Calculated properties

| Crystal | Space group | Case | Theory | Work function [eV] |
|---|---|---|---|---|
| potassium iron nitride KFe4N4 | I4/m, #87 | (120) surface | r²SCAN | 3.05 |